Computed values

When an atomically thin sheet of TaMoSe₄ (uniaxial strain ε_yy = -1.5%, y in-plane and ⊥ shortest lattice vector) is calculated with PBE, the transverse strain in the plane is 0.346 %.
We ran PBEsol on Hg₂MgSTe₂ (No. 44) and found that its density is 6.471 g/cm³, its mean distance to the nearest neighbour is 2.659 Å, its lattice constant a is 4.466 Å, its lattice constant b is 4.476 Å, its lattice constant c is 18.30 Å and its mean distance from the Mg site to its 4 nearest neighbours is 2.633 Å.
We ran PBE on KW₃O₉ (No. 183) (+2.4% axial strain in the [0001] direction) and found that its lattice constant a is 7.452 Å, its lattice constant c is 3.940 Å, its density is 6.438 g/cm³, its mean distance to the nearest neighbour is 2.041 Å, its shortest distance from W to its first shell of neighbours is 1.929 Å and its longest distance from W to its first shell of neighbours is 1.976 Å.
We ran PBE on SnGeSeTe (R3m) and found that its calculated band gap is 0.4 eV.
When an atomically thin sheet of tungsten telluride is calculated with AM05 (remark: doubtful), the work function is 3.8 eV.
We ran LDA on MoSnTe₄ (No. 187) (remark: doubtful: it includes the strain energy of another functional's geometry) and found that its formation energy is -0.1 eV/atom.
When B₄NP₃ (No. 160) is calculated with r2SCAN, the volume is 10 Å³/atom.
We ran PBEsol on KCdSb (P4/nmm) (+3% biaxial strain in the (001) plane) (remark: doubtful) and found that its energy relative to the unstrained cell is 7.981 meV/atom.
We ran SCAN on Cr2MoO9 (P-3m1) (on the lattice of Re2MoO9) (remark: doubtful) and found that its density of states within about 0.4 eV of the Fermi level is 0.563 states/eV per atom.
We ran optB88-vdW on V₃PdHg₈ (No. 123) (remark: doubtful: it includes the strain energy of another functional's geometry) and found that its formation energy is 0.1 eV/atom.
When MgCuO₂ (No. 156) is calculated with PBEsol, the density is 4.317 g/cm³, the mean distance to the nearest neighbour is 1.948 Å, the lattice constant a is 3.237 Å, the lattice constant c is 10.16 Å and the mean distance from the Cu site to its 4 nearest neighbours is 1.955 Å.
When GaPb₃ (No. 225) is calculated with PBEsol, the calculated band gap is 0.0 eV.